First-principles data

1. orthorhombic Er₅Rh₂Te₂ (100) surface (Cmce, no. 64): r2SCAN+rVV10 electron work function 3.88 eV
2. Cr3Si-type Mo₃Pt (221) surface: DFT-r2SCAN electron work function 4.35 eV
3. tetragonal CaCu₉In₂ (001) surface (P4/mbm, no. 127): DFT-r2SCAN electron work function 3.69 eV
4. rhombohedral Hf₂Zr₅B₄N₄ (011̄8) surface (R3̄m, no. 166): DFT-r2SCAN electron work function 3.32 eV
5. triclinic Ni₃Pt₂ (011̄) surface (P1̄, no. 2): DFT-r2SCAN electron work function 5.03 eV
6. MnCoSb2 (P-3m1), (10-12) surface: DFT-r2SCAN electron work function 4.62 eV
7. tetragonal Zr₂TiSi₂ (100) surface (P4/mbm, no. 127): DFT-r2SCAN electron work function 3.70 eV
8. C11b niobium disilicide (105) surface: DFT-r2SCAN electron work function 4.35 eV; vs measured: NbSi2 (P6222): work function 4.19 eV (298 K)
9. CsLi2Sb (P-3m1), (0001) surface: r2SCAN+rVV10 electron work function 1.63 eV
10. trigonal Ti₉O₂N₄ (112̄2) surface (P3̄c1, no. 165): DFT-r2SCAN electron work function 3.66 eV
11. triclinic ordered TiGe₀.₁₂₅Si₀.₈₇₅ (11̄1) surface (P1̄, no. 2): DFT-r2SCAN electron work function 4.44 eV
12. orthorhombic CaMg₂Pt (001) surface (Pnma, no. 62): DFT-r2SCAN electron work function 3.25 eV
13. LaCuSb2 (P4/nmm), (112) surface: DFT-PBEsol electron work function 4.09 eV
14. tetragonal MnAlSi (110) surface (P4/nmm, no. 129): DFT-r2SCAN electron work function 4.14 eV
15. orthorhombic Mo₂NiRu (010) surface (Pmmn, no. 59), no spin: DFT-r2SCAN electron work function 4.71 eV
16. orthorhombic zirconium digermanide (ZrGe₂) (Cmcm, no. 63), (131) facet: DFT-r2SCAN electron work function 4.31 eV
17. hexagonal TbBeP (101̄2) surface (P6₃/mmc, no. 194): DFT-r2SCAN electron work function 3.66 eV
18. tetragonal MgNi₂Si₂ (001) surface (I4/mmm, no. 139), no spin: DFT-r2SCAN electron work function 3.42 eV
19. cubic BaTaO₃ (111) surface (Pm3̄m, no. 221): r2SCAN+rVV10 electron work function 2.57 eV
20. C14 MgCo₂ (101̄0) surface: DFT-r2SCAN electron work function 3.77 eV
21. monoclinic PtTe₅ (100) surface (P2/m, no. 10): r2SCAN+rVV10 electron work function 4.94 eV
22. hexagonal TaPd₃ (303̄1) surface (P6₃/mmc, no. 194): DFT (LDA) electron work function 5.18 eV
23. trigonal Lu₂C (011̄3) surface (P3̄m1, no. 164): DFT-r2SCAN electron work function 3.12 eV
24. orthorhombic ZrAl₂Ge (001) surface (Pmma, no. 51): DFT-r2SCAN electron work function 3.83 eV
25. orthorhombic Ti₃NbC₄ (201) surface (Cmmm, no. 65): DFT-r2SCAN electron work function 4.02 eV
26. CuNb4S8 (F-43m), (100) surface: DFT-PBEsol electron work function 5.11 eV
27. orthorhombic PrCoGe₂ (010) surface (Cmcm, no. 63): DFT-r2SCAN electron work function 4.43 eV
28. Ti4SnC3 (P63/mmc), (10-10) surface: DFT-r2SCAN electron work function 3.90 eV
29. tetragonal Ru₂NbGe (101) surface (I4/mmm, no. 139): DFT-r2SCAN electron work function 4.76 eV
30. tetragonal RhSn₂ (312) surface (I4/mcm, no. 140): DFT-r2SCAN electron work function 4.37 eV
31. orthorhombic SrCa₂CuZn₂Si₃ (112) surface (Cmcm, no. 63): DFT (LDA) electron work function 3.66 eV
32. BaRhPdInPb (P4/nmm), (112) surface: DFT-r2SCAN electron work function 3.58 eV